Calculated properties

Rh4ZnGe2 [#123]; DFT-r2SCAN; V/N 14 Å3/atom
Ta4Ru5In [#123]; DFT-r2SCAN; DOS(EF) 0.75 per eV per atom
ScBe3As3 [#148]; DFT-r2SCAN; V/N 17 Å3/atom
InSn(BF4)F2 [#5]; DFT-r2SCAN; electronic band gap at the r2SCAN level without SOC 3.20 eV